DFT results

According to BEEF-vdW, LuNiCuZn (space group R3m) has a ΔHf of -0.3 eV/atom.